Simulation summary

Within r²SCAN, ScRbTe₂ [P6₃/mmc, no. 194] (-0.8% (0001) biaxial strain) is found to have a lattice parameter along the a axis of 4.292 Å, a cell length c of 17.00 Å, a crystallographic density D_x of 4.720 g cm⁻³, an average distance from each atom to its closest neighbor of 3.124 Å, a shortest Sc nearest-neighbour distance of 2.960 Å and a maximum first-shell bond length around scandium of 2.960 Å. Within GGA-PBEsol, Co₃Fe₂ [I4/mmm, no. 139] is found to have a lattice parameter along the a axis of 2.787 Å, a cell length c of 13.96 Å, a crystallographic density D_x of 8.835 g cm⁻³ and an average distance from each atom to its closest neighbor of 2.394 Å.